| Crystal | Symmetry | Method | Result |
|---|---|---|---|
| CoMgPr₄ | No. 216 | DFT (r2SCAN) | absolute value of the nuclear quadrupole coupling constant of cobalt 39.9 MHz; frequency of the uppermost Co NQR line 8.55 MHz |
| Er6CoBr10 | P-1 | r2SCAN+rVV10 | effective mass of electrons at an angle of 13° to [011̄] 5.2 m₀; effective mass of electrons at an angle of 15° to [11̄1̄] 7.3 m₀; effective mass of electrons at an angle of 17° to [111] 14 m₀ |
| Mo₃N₄Ta₃ | No. 99 | DFT (r2SCAN) | bulk modulus B 331 GPa |
| AgCl₄H₂Rb | No. 23 | r2SCAN+rVV10 | volume 23 A^3/atom |